DFT results

With MACE-MPA-0 (machine-learned potential), we obtain for tetragonal In6AlP7 (space group I-4m2) (remark: without LO-TO splitting) a highest phonon wavenumber at q = 0 (without LO–TO splitting) of 384 1/cm. Calculations on rhombohedral Mg2LaPt9 (space group R-3m) with PET-OMat-S (machine-learned potential) (remark: without LO-TO splitting) yield a highest phonon wavenumber at q = 0 (without LO–TO splitting) of 242 1/cm. With GGA-PBE, we obtain for hexagonal Li3P ((11-20) biaxial strain, ε = -0.5%) (remark: without LO-TO splitting) a highest phonon wavenumber at q = 0 (without LO–TO splitting) of 490 1/cm. With MACE-MPA-0 (machine-learned potential), we obtain for trigonal AgSbSeTe (space group P3m1) ((0001) biaxial strain, ε = +2%) (remark: without LO-TO splitting) a highest phonon wavenumber at q = 0 (without LO–TO splitting) of 134 1/cm. Calculations on monoclinic PdNiGeSi (space group Pm) with PET-OMat-S (machine-learned potential) (remark: without LO-TO splitting) yield a highest phonon wavenumber at q = 0 (without LO–TO splitting) of 371 1/cm. Calculations on hexagonal Ni2HgSn (space group P6mm) with PET-OMat-S (machine-learned potential) (remark: without LO-TO splitting) yield a highest phonon wavenumber at q = 0 (without LO–TO splitting) of 251 1/cm. Calculations on rhombohedral ordered In1.5Al0.5O3 (space group R3) with SevenNet-0 (machine-learned potential) (remark: without LO-TO splitting) yield a highest phonon wavenumber at q = 0 (without LO–TO splitting) of 597 1/cm. Calculations on Mg10AlAs (space group Amm2) with MACE-MPA-0 (machine-learned potential) (remark: without LO-TO splitting) yield a highest phonon wavenumber at q = 0 (without LO–TO splitting) of 232 1/cm.